At the PBEsol level, hexagonal Ta<sub>2</sub>ZrN<sub>3</sub> in P6<sub>3</sub>/mmc, No. 194 (constrained to the Ta<sub>2</sub>NbN<sub>3</sub> lattice) shows an electrical resistivity at 300 K of 17 μΩ cm.
According to r2SCAN-L, trigonal B<sub>4</sub>N<sub>2</sub>PAs in P3m1, No. 156 has a mean atomic volume of 9 Å^3/atom.
At the HSE06 level, rhombohedral Pb<sub>6</sub>CdSTe<sub>6</sub> in R3m, No. 160 (biaxial ε<sub>∥</sub> = +1.5%, (0001) plane) shows a theoretical E<sub>g</sub> of 1.0 eV.
According to r2SCAN, orthorhombic BaPb<sub>2</sub>F<sub>6</sub> in Immm, No. 71 (P = 7.5 GPa) (remark: without LO-TO splitting) has a highest optical phonon frequency at Γ of 352 cm-1.
At the HSE06 level, tetragonal LaAu<sub>2</sub>Ag<sub>2</sub> in I4/mmm, No. 139 shows a theoretical E<sub>g</sub> of 0.0 eV.
At the MACE-MPA-0 (machine-learned potential) level, trigonal BaLuO<sub>6</sub>Br in P312, No. 149 shows an elastic constant C<sub>44</sub> of 21.30 GPa, a ν<sub>VRH</sub> of 0.341, a longitudinal sound velocity v<sub>l</sub> (polycrystalline) of 4.237 km/s, a polycrystalline shear wave velocity of 2.082 km/s and a Debye temperature from elastic constants of 275.5 K.
At the PET-OMAD-S (machine-learned potential) level, CdAl2O4 in P-42m shows an elastic constant C<sub>44</sub> of 27.40 GPa and a ν<sub>VRH</sub> of 0.350.
At the PBEsol level, tetragonal VZn<sub>2</sub>Ga in P4/mmm, No. 123 (remark: without LO-TO splitting) shows a highest optical phonon frequency at Γ of 278 cm-1.
At the HSE06 level, rhombohedral ordered InP<sub>0.2</sub>Sb<sub>0.8</sub> in R3m, No. 160 (biaxial ε<sub>∥</sub> = +3%, (0001) plane) (remark: doubtful: the gap is so narrow that the bands may be crossed or inverted) shows a theoretical E<sub>g</sub> (direct) of 0.141 eV.
According to HSE06, LaIrGe in P4/nmm (remark: doubtful) has a theoretical E<sub>g</sub> (direct) of 0.680 eV.
At the PBEsol+D3(BJ) level, tetragonal KCuCl<sub>2</sub> in I-42d, No. 122 ((001) plane strained biaxially by +1.5%, remaining dimensions unchanged) shows a theoretical E<sub>g</sub> of 1.0 eV.
At the PBEsol level, Cd2SeTe in R3m (+2% uniaxial strain along [0001], other dimensions held) shows an energy difference ΔE with respect to the unstrained lattice of 2.787 meV per atom and a stress along the uniaxial loading direction (positive for tension) of 1.448 GPa.
According to HISS, Zr3CuAu2Ga3Sn3 in P-1 (-1% biaxial strain in the (010) plane) has a theoretical E<sub>g</sub> of 0.0 eV.
According to HISS, orthorhombic La<sub>6</sub>InSn<sub>3</sub> in Pmm2, No. 25 (remark: doubtful: it relaxed to a cell whose proportions differ from the given one's by over 8%) has a density of states within about 0.2 eV of the Fermi energy of 0.714 states/eV per atom.
At the PBEsol+D3(BJ) level, Sr2H2BrI in P4mm shows a lowest zone-center optical phonon frequency (negative if imaginary) of 82.92 cm-1.
At the HSE06+D3(BJ) level, orthorhombic La<sub>2</sub>TeSeCl<sub>2</sub> in Pmm2, No. 25 (remark: doubtful: the cell and its end members may not have kept one structure) shows a mixing energy relative to LaSeCl and LaTeCl in the Pmmn structure of 42.84 meV per atom.